[DFT (r2SCAN)] CsSr(N3)3 (C2/c) (remark: without LO-TO splitting): highest Γ-point phonon frequency = 2169 cm⁻¹
[r²SCAN+SOC] Mg4CdSe5 (P3m1), p-type conduction: absolute Seebeck coefficient S(T = 300 K) at doping level N = 1e+18 cm⁻³ = 387 μV/K, absolute Seebeck coefficient S(T = 300 K) at doping level N = 1e+19 cm⁻³ = 194 μV/K, absolute Seebeck coefficient S(T = 300 K) at doping level N = 1e+20 cm⁻³ = 82 μV/K, absolute Seebeck coefficient S(T = 300 K) at doping level N = 1e+21 cm⁻³ = 27 μV/K
[DFT (r2SCAN)] GaAl3N4 (Pmn21), for T = 600 K: κ_lat = 47 W m-1 K-1, κL (isotopically pure) = 48 W m-1 K-1, κph with boundary scattering for 100 nm grains = 20 W m-1 K-1, lattice thermal diffusivity = 14 mm²/s, heat capacity at constant volume (Cv) = 3.40 MJ/(m³ K), heat-capacity-weighted anharmonic phonon linewidth as a percentage of frequency = 0.64
[DFT (r2SCAN)] La4Ga6O15 (Ima2) (remark: signs depend on the cell's orientation): piezoelectric constant e15 = 0.94 C/m², piezoelectric constant e24 = 0.09 C/m², piezoelectric constant e31 = -0.01 C/m², piezoelectric constant e32 = -0.29 C/m², piezoelectric constant e33 = -0.10 C/m²
[DFT (r2SCAN)] LaMnSbO (P4/nmm), for T = 300 K: median heat-carrier MFP = 35 nm, median heat-carrier speed = 2.1 km/s, median heat-carrier lifetime = 16 ps
[DFT (r2SCAN)] MgPd5P (P4/mmm): αa (300 K) = 11.5 ppm/°C, thermal expansion coefficient along the b axis at 300 K = 11.5 ppm/°C, linear thermal expansion coefficient along the c axis at 300 K = 11.7 ppm/°C
[DFT (r2SCAN)] BiTeO4 (Cc): conduction-band Fröhlich electron–phonon coupling constant = 2.63, polaron binding energy E_pol (electron) = 144 meV, polaron effective mass m*p (electron) = 1.6 m₀, Fröhlich coupling constant α for holes = 3.58, Eb (hole polaron) = 199 meV, average energy of the polar longitudinal-optic modes = 53 meV
[DFT (r2SCAN)] Ti2Ru3Sb2 (R3m), for T = 600 K: frequency at 50% cumulative lattice thermal conductivity for 100 nm grains = 91 cm⁻¹, frequency at 90% cumulative lattice thermal conductivity for 100 nm grains = 190 cm⁻¹
[r²SCAN+U] MnTiO3-II, for T = 300 K: size of cubic forces relative to harmonic forces in per cent for classical thermal motion = 15, four-phonon scattering as a percentage of all scattering of heat-carrying phonons = 6, percentage of lattice thermal conductivity from wave-like tunnelling = 7
[DFT (r2SCAN)] perovskite DyGaO3, for T = 600 K: a-axis κph within one 100 nm crystallite = 2.8 W m-1 K-1, grain-interior phonon thermal conductivity parallel to b at 100 nm grain size = 3.1 W m-1 K-1, lattice thermal conductivity along the c axis within a single 100 nm grain = 2.9 W m-1 K-1
[r²SCAN+SOC] BaGaSnH (P3m1), free carriers (electrons) (remark: The undoped crystal's own electrons and holes change the coefficient by 10 μV/K or more up to 10¹⁸ per cm³ at 900 K, and the second set's often at heavier doping and lower temperature too. Those values hang on the gap, and on giving electrons and holes the same relaxation time. r2SCAN usually makes a gap too narrow. HSE06 gives these bands a gap of 0.69 eV): maximum power factor per unit relaxation time (PF/τ) for Seebeck magnitudes ≥ 100 μV/K at 300 K = 17 ×10¹⁰ W/(m K² s)
[hybrid DFT (HSE06)] LiSr2SiO4F (P21/m): electronic dielectric constant = 2.81, index of refraction = 1.68, optical birefringence = 0.035, sub-bandgap reflectance = 0.064, high-frequency polarizability α∞ = 10.2 Å³ per formula unit